Calculated properties

compound & space group & method & remark & result \\
\hline
monoclinic Ca2MgSbO6 & P21/c & DFT-r2SCAN & - & first-neighbor distance r(Sb–O) 1.97 Å; first-neighbor distance r(Mg–O) 2.06 Å; first-neighbor distance r(Ca–O) 2.35 Å \\
rhombohedral Ca2TeS & R-3m & r2SCAN+rVV10 shifted to the HSE06 gap & - & static index of refraction (electronic only) 2.33; electronic part of the relative permittivity (εel) 5.41; refractive index n (λ = 589 nm) 2.47; optical anisotropy Δn in the long-wavelength limit 0.005; refractive-index anisotropy at 589 nm 0.008; absorption threshold for vertical transitions at α = 1 μm⁻¹ 3.11 eV \\
tetragonal Ca2Rh4ZnAs3 & P-4m2 & DFT-r2SCAN & metallic, and in good metals electrons carry most of the heat & B/G ratio 3.39; vl 4.96 km s⁻¹; transverse wave speed cT 2.28 km s⁻¹; Debye velocity 2.57 km s⁻¹; ΘD 294 K; glass limit of κ_lat 0.78 W/(m·K) \\
rhombohedral EuGa2As2O7 & R32 & DFT-r2SCAN & - & formation enthalpy -1.98 eV atom⁻¹ \\
monoclinic La8PtSn2 & C2/m & DFT-r2SCAN & - & average net Bader charge per La atom 0.77 e; average net Bader charge per Pt atom -2.38 e; average net Bader charge per Sn atom -1.91 e \\
Rb2TlTaSe4 & I-42m & r2SCAN+rVV10 & - & rubidium electric field gradient (Vzz) -6.13 ×10²¹ V/m²; EFG asymmetry parameter η at the Rb site 0.40; magnitude of e²qQ/h at the Rb site 19.8 MHz; highest zero-field quadrupole resonance frequency of the Rb nuclei 10.2 MHz; thallium electric field gradient (Vzz) -13.6 ×10²¹ V/m²; EFG asymmetry parameter η at the Tl site 0.00 \\
monoclinic K2Pu2HfTe6 & C2/m & r2SCAN+rVV10 & - & number of electrons in occupied 3p states per K atom 6.0; normalized first moment of the occupied K 3p projected density of states about the VBM -14.27 eV; number of electrons in occupied 6d states per Pu atom 2.1; number of electrons in occupied 5f states per Pu atom 5.3; normalized first moment of the occupied Pu 5f projected density of states about the VBM -0.82 eV; number of electrons in occupied 5d states per Hf atom 2.6 \\
orthorhombic MgPd2PtO6 & Cmmm & DFT-r2SCAN & - & first-neighbor distance r(Pt–O) 1.94 Å; first-neighbor distance r(Pd–O) 2.02 Å; first-neighbor distance r(Mg–O) 2.16 Å \\
monoclinic Cu2Ag3Au8 & P2/m & DFT-r2SCAN & - & Cu–Cu nearest-neighbor distance 2.50 Å; first-neighbor distance r(Cu–Au) 2.61 Å; first-neighbor distance r(Ag–Au) 2.84 Å; Ag–Ag nearest-neighbor distance 2.87 Å \\
triclinic C9H11Br2NO5 & P-1 & r2SCAN+rVV10 & - & electron effective mass at 5° from the b axis 4.9 m₀; conduction-band effective mass 10° off the bc-plane normal 22 m₀ \\
monoclinic TlSr(CO3)2 & C2/c & DFT-r2SCAN & - & N_6s(EF) of Tl in states/(eV·Tl atom) 0.49; N_6p(EF) of Tl in states/(eV·Tl atom) 0.019; N_4d(EF) of Sr in states/(eV·Sr atom) 0.021; N_2p(EF) of C in states/(eV·C atom) 0.016; N_2p(EF) of O in states/(eV·O atom) 0.085 \\
orthorhombic LiBiOS & Pca21 & r2SCAN shifted to the HSE06 gap + SOC & - & static index of refraction (electronic only) 3.81; electronic part of the relative permittivity (εel) 14.5; refractive index n (λ = 589 nm) 4.30; optical anisotropy Δn in the long-wavelength limit 2.017; refractive-index anisotropy at 589 nm 2.497; absorption threshold for vertical transitions at α = 1 μm⁻¹ 0.83 eV \\
monoclinic MgV4O8 & Cm & r2SCAN+U & - & magnesium electric field gradient (Vzz) 2.95 ×10²¹ V/m²; EFG asymmetry parameter η at the Mg site 0.16; magnitude of e²qQ/h at the Mg site 14.2 MHz; highest zero-field quadrupole resonance frequency of the Mg nuclei 4.24 MHz \\
monoclinic ZrTiCr2Fe2 & Cm & DFT-r2SCAN & - & formation enthalpy 0.02 eV atom⁻¹ \\
Zr2AuAl & I4/mmm & DFT-r2SCAN & - & average net Bader charge per Zr atom 1.11 e; average net Bader charge per Au atom -1.95 e; average net Bader charge per Al atom -0.26 e \\
monoclinic NaAlGe2O6 & C2/c & DFT-HSE06 & - & calculated band gap 5.49 eV \\